First-principles data

PET-OMat-S (machine-learned potential) gives Hf3ZrO8 (Amm2) (+0.8% uniaxial strain along [100]) a strain energy per atom of 0.476 meV per atom and an axial stress under uniaxial loading (tensile positive) of 1.739 GPa.

PET-OMat-S (machine-learned potential) gives Fe2Pt3Ni3 (P4mm) (-2% biaxial strain in the (001) plane) a strain energy per atom of 7.638 meV per atom and a mean biaxial stress (tension positive) of -4.440 GPa.

GFN1-xTB (tight binding) predicts that ordered In0.875Al0.125N (Pm, monoclinic) ((001) biaxial strain, ε∥ = +1%, ε⊥ = 0) has a strain energy per atom of 1.848 meV per atom and a mean biaxial stress (tension positive) of 1.722 GPa.

PET-MAD-S 1.6 (machine-learned potential) gives ordered In0.5Ga0.5Te (I222, orthorhombic) (+1.2% biaxial strain parallel to (001)) a strain energy per atom of 1.253 meV per atom and a mean biaxial stress (tension positive) of 0.535 GPa.